STeV (P3m1, no. 156), at the lattice parameters of HfSTe by rVV10 → magnetization M 0.40 μB per atom